DFT results

TASK gives substitutional N on an O site near the amorphous HfO2/amorphous InGa3Zn2O8 interface (6.4 Å deep in the a-InGa3Zn2O8 layer measured from interface 1, bonded to 2 Ga and 1 In) (remark: one site in one model; the glass itself may hold the carrier; the same calculation in HSE06 missed its lab check) a trap energy E_T − E_V for the +1/0 transition, with respect to the a-InGa3Zn2O8 valence band of 0.50 eV.